DFT results

## MgHfO3 [R3c]
r²SCAN results
remark: without LO-TO splitting
highest optical phonon frequency at Γ: 762 cm^-1

## hexagonal Cs₃Nb₂Br₉ [No. 194]
r2SCAN+rVV10 results
remark: without LO-TO splitting
highest optical phonon frequency at Γ: 284 cm^-1